{"compound": "the reaction Rh(hfac)(CO)2* + O* → Rh(CO)2* + CF3C(O)2CHC(CF3)O* on Rh(100)", "system": "hfac: hexafluoroacetylacetonate", "method": "rev-vdW-DF2", "remark": "this method puts whole depositions too far uphill", "reaction energy (each species adsorbed separately) [eV]": 0.77}
{"compound": "decomposition of adsorbed Co(CO)2(NO) to adsorbed Co(CO)2 and adsorbed NO on Co/Si-terminated CoSi2(110)", "method": "RPBE//rev-vdW-DF2", "remark": "this method puts whole depositions too far uphill", "reaction energy (each species adsorbed separately) [eV]": -0.55}
{"compound": "HCOOH* → HCOO* + H* on Cp-precovered Ru(0001) (1.3 Cp/nm²)", "system": "surface cell area 1.59 nm²", "method": "optB88-vdW//rev-vdW-DF2", "remark": "not checked against measurements", "reaction energy (each species adsorbed separately) [eV]": -1.23}
{"compound": "the reaction Hf(N(CH3)2)2CpN* + H* → Hf(N(CH3)2)CpN* + HN(CH3)2* on Hf/N-terminated HfN(100)", "method": "rev-vdW-DF2", "remark": "this method puts whole depositions too far uphill", "reaction energy (each species adsorbed separately) [eV]": 0.23}
{"compound": "hydrogen transfer from adsorbed CH2 to the Si-terminated HfSi(210) surface (b < c < a setting) to form adsorbed CH", "method": "rev-vdW-DF2", "remark": "not checked against measurements", "reaction energy (each species adsorbed separately) [eV]": 0.26}
{"compound": "hydroxylated β-Ga2O3 substrate, (010) face, OH site density 5.8 nm^-2 (terminal) and 5.8 nm^-2 (bridging)", "system": "reaction O-GaMe2* + OH → O-GaMe(OH)* + Me (ligand's substitution by a radical; following O-H* + GaMe3 → O-GaMe2* + CH4; the grafted Ga is bonded to one O and one OH of the surface), 1.37 nm² surface cell", "method": "rev-vdW-DF2//r2SCAN+rVV10", "remark": "not checked against measurements", "reaction energy (from the separated reactants to the separated products) [eV]": -1.66, "reaction energy (from the separated reactants to the separated products, at the best site found) [eV]": -2.18, "reaction energy (from the separated reactants to the adsorbed products, before desorption) [eV]": -1.77, "desorption energy of the gaseous product [eV]": 0.11}
{"compound": "the reaction Al(acac)Cl2* → Al(acac)Cl* + Cl* on Al/Cu-terminated η2-CuAl(001) (axes b < c < a)", "system": "acac: acetylacetonate", "method": "r2SCAN+rVV10//rev-vdW-DF2", "remark": "this method puts whole depositions too far uphill", "reaction energy (each species adsorbed separately) [eV]": -0.25}
{"compound": "pristine Cu(111) surface", "system": "reaction SiH3* → SiH2* + H* (further dissociation; following SiH4 → SiH3* + H*; the grafted Si is bonded to three Cu of the surface), 0.88 nm² surface cell", "method": "RPBE//r2SCAN+rVV10", "remark": "not checked against measurements", "reaction energy [eV]": 0.36, "reaction energy (to the product, at the best site found) [eV]": 0.22}